{"compound": "monoclinic In4Mg2SbAs", "space_group": "Cc", "method": "PBEsol", "remark": "doubtful", "electronic DOS in a window of about ±0.4 eV centered on the Fermi energy [states/eV per atom]": 0.309}